ωB97M-V//ωB97X-D3(BJ) predicts that gaseous Mo(vtms)(CO)5 (name: pentacarbonyl(vinyltrimethylsilane)molybdenum) has a contribution of carbon 2p atomic orbitals to the molecular orbital holding the excess electron in the dissociated anion of 48 %, a contribution of molybdenum 4d atomic orbitals to the molecular orbital holding the excess electron in the dissociated anion of 20 %, a contribution of oxygen 2p atomic orbitals to the molecular orbital holding the excess electron in the dissociated anion of 19 %, a contribution from outside the free atoms' occupied shells to the added electron's orbital in the fragmented anion of 7 % and a root-mean-square (RMS) radius of the attached electron's orbital in the fragmented anion of 2.3 Å.